DFT results

Calculations on the (001) surface of nickel vanadium sulfide (NiV2S4) (space group #12) (d_slab = 10.4 Å) with HSE06 yield a density of states within about 0.2 eV of the Fermi energy of 0.461 states/eV per atom.

With PBEsol+SOC, we obtain for Pt5Ni (space group Cmmm) a density of states within about 0.2 eV of the Fermi energy of 1.617 states/eV per atom, a maximum spin magnetic moment on a single atom of 0.541 μ_B and a maximum absolute local orbital moment of 0.056 μ_B.

Calculations on the Y4SeS2 (10-11) surface (space group #166) (d_slab = 16.6 Å) with r2SCAN yield a density of states within about 0.2 eV of the Fermi energy of 0.581 states/eV per atom.

Calculations on the (001) surface of titanium zinc antimonide (Ti8ZnSb2) (space group #12) (d_slab = 12.7 Å) with PBEsol yield a density of states within about 0.2 eV of the Fermi energy of 1.341 states/eV per atom.

Calculations on PtTaS2Se2 (space group #8) with r2SCAN yield a density of states within about 0.2 eV of the Fermi energy of 0.555 states/eV per atom.

With HSE06, we obtain for intermetallic LaCo2 (space group #191) (remark: doubtful: the cells may be in different spin or electronic states, so their differences needn't come from the stated change) a density of states within about 0.2 eV of the Fermi energy of 0.461 states/eV per atom, an electron spin polarization in an energy window around EF of -22.43 % and a maximum spin magnetic moment on a single atom of 1.839 μ_B.

With SOGGA, we obtain for YCoGe2 (space group Cmcm) a density of states within about 0.2 eV of the Fermi energy of 0.490 states/eV per atom.

With LDA, we obtain for nickel boride (Ni3B) (space group #63) a density of states within about 0.2 eV of the Fermi energy of 0.666 states/eV per atom.

Calculations on the (11-20) surface of AuSn2Sb (space group R-3m) (4.2 Å film) with LDA yield a density of states within about 0.2 eV of the Fermi energy of 0.500 states/eV per atom.

With PBEsol, we obtain for the (110) surface of Y2IrIn (space group P4/mmm) (7.3 Å film) a density of states within about 0.2 eV of the Fermi energy of 0.795 states/eV per atom.

With PBEsol, we obtain for the (010) surface of Fe2AgS3 (space group P21/c) (9.2 Å film) (remark: doubtful) a density of states within about 0.2 eV of the Fermi energy of 0.466 states/eV per atom and a maximum spin magnetic moment on a single atom of 2.404 μ_B.

Calculations on Ni2AgAl3 (space group P3m1) with LDA yield a density of states within about 0.2 eV of the Fermi energy of 0.440 states/eV per atom.

Calculations on the (001) surface of hafnium zirconium nitride (Hf2Zr2N3) (space group #12) (d_slab = 10.8 Å) with r2SCAN+D3(BJ)-ATM yield a density of states within about 0.2 eV of the Fermi energy of 0.428 states/eV per atom.

With PBEsol, we obtain for platinum nickel silicide (PtNiSi) (space group #129) a density of states within about 0.2 eV of the Fermi energy of 0.115 states/eV per atom, an arithmetic mean of the Voigt and Reuss shear moduli of 74.60 GPa, a Hill-averaged Young's modulus of 202.4 GPa, an elastic tensor component C11 of 299.3 GPa, an elastic tensor component C12 of 202.2 GPa and an elastic tensor component C13 of 180.1 GPa.

With r2SCAN+D3(BJ), we obtain for TiSbSe4 (space group #12) a density of states within about 0.2 eV of the Fermi energy of 0.346 states/eV per atom.

With MS1, we obtain for the (0001) surface of RhPd2In6 (space group P-3m1) (10.8 Å film) (remark: doubtful) a density of states within about 0.2 eV of the Fermi energy of 0.482 states/eV per atom.

With HISS, we obtain for the intermetallic Ti2Co2In (101) surface (space group #127) (d_slab = 10.7 Å) a density of states within about 0.2 eV of the Fermi energy of 0.444 states/eV per atom.

With PBEsol+SOC, we obtain for Fe2CoAl (space group F-43m) a density of states within about 0.2 eV of the Fermi energy of 0.776 states/eV per atom, a maximum spin magnetic moment on a single atom of 2.465 μ_B and a maximum absolute local orbital moment of 0.046 μ_B.

Calculations on a 2D sheet of palladium bismuth selenide (Pd5BiSe2) (space group #139) (thickness of 2 layers) with LDA (remark: doubtful) yield a density of states within about 0.2 eV of the Fermi energy of 0.594 states/eV per atom.

With LDA, we obtain for the intermetallic Mg13Mn (110) surface (space group #12) (d_slab = 14.2 Å) (remark: not the ground state) a density of states within about 0.2 eV of the Fermi energy of 0.557 states/eV per atom and a maximum spin magnetic moment on a single atom of 3.340 μ_B.

With LDA, we obtain for the (001) surface of MgScPt (space group Pnma) (4.1 Å film) (remark: doubtful) a density of states within about 0.2 eV of the Fermi energy of 0.572 states/eV per atom.

With AM05, we obtain for the (010) surface of La5FeAg2 (space group Pbam) (18.3 Å film) a density of states within about 0.2 eV of the Fermi energy of 1.098 states/eV per atom.

With HSE06, we obtain for the (001) surface of V4Al5 (space group I4/mmm) (7.1 Å film) a density of states within about 0.2 eV of the Fermi energy of 0.393 states/eV per atom.

Calculations on the intermetallic W3RuIr2 (110) surface (space group #123) (d_slab = 7.8 Å) with r2SCAN yield a density of states within about 0.2 eV of the Fermi energy of 0.967 states/eV per atom.